Calculated properties

With PBEsol, we obtain for wurtzite zinc(II) selenide (P6<sub>3</sub>mc, hexagonal) ((11-20) biaxial strain, ε<sub>∥</sub> = +2%, ε<sub>⊥</sub> = 0) a computed smallest direct gap of 1.042 eV. In experiments on unstrained ZnSe (wurtzite, P63mc), the band gap is 2.83 eV.